The band of the skeletal bend at CH bonded to two C and Hf (the lower in wavenumber of 2 such; 2 modes per cell) at the reacting site before the step O-H* + O-Hf(C5H5)(NMe2)2* → (O)2Hf(C5H5)(NMe2)* + HNMe2 (earlier: HfCp(NMe2)3 binds at O-H and loses NMe2 as HNMe2) on a-SiO$_{2}$ (4.1 OH/nm²) (cell covering 1.5 square nanometres) was studied in r2SCAN+rVV10 (remark: one small patch, and a learned potential made the glass), where its fraction of the band's vibrational character from the assigned motion equals 80 %.
The band of the rock of SiH2 bonded to Cl and Si (mixed with the motion of the slab's own bonds; Si-Cl stretch of Cl bonded to Si; one mode per cell) at the reacting site after the step SiH2Cl2(g) → SiH2Cl* + Cl* (at two bonded surface atoms (bare Si and bare Si)) on otherwise H-covered Si(110) (1.3 nm² cell) was studied in r2SCAN+rVV10 (remark: the product may have lower forms), where its fraction of the band's vibrational character from the assigned motion equals 27 %.
Within r2SCAN+rVV10, the band of the torsion of OH bonded to Hf (mixed with the bend of OH bonded to two Hf; one mode per cell) at the reacting site after the step (O)2HfCl2* + H2O → (O)2HfCl(OH)* + HCl (earlier: HfCl4 binds at O-H and loses Cl as HCl, then the grafted group loses Cl as HCl to another O-H) on hydroxylated monoclinic HfO$_{2}$(-111) slab carrying 2.3 bridging and 2.3 terminal OH groups per square nanometer (cell covering 1.3 square nanometres) (remark: the product may have lower forms) is found to have a fraction of the band's vibrational character from the assigned motion of 55 %.
The band of the rock of CH2 bonded to C and N (mixed with the rock of CH3 bonded to C; the higher in wavenumber of 2 such; one mode per cell) at the reacting site after the step N-H* + Hf(NEtMe)4 → N-Hf(NEtMe)3* + HNEtMe on β-Si3N4(0001) with 6.0 NH2 and 6.0 NH per nm² (1.5 nm² cell) was studied in r2SCAN+rVV10 (remark: the product may have lower forms), where its fraction of the band's vibrational character from the assigned motion equals 19 %.